Q: What does GGA-PBE give for trigonal TiSiC<sub>2</sub> [P3m1, #156] (uniaxial [1-100] strain of +4.5%)?
A: The cell volume per atom is 12 A^3/atom.

Q: What does LDA give for cubic Pb<sub>3</sub>SnSe<sub>4</sub> [Pm-3m, #221]?
A: The cell volume per atom is 27 A^3/atom.